Computed values

We ran DFT (r2SCAN) on ZnGe3O7 in C2 and found that its mean distance between the zinc site and the 4 closest atoms is 1.995 Å. When ZnGeO2 in Cm is calculated with rev-vdW-DF2, the mean distance between the zinc site and the 4 closest atoms is 2.074 Å.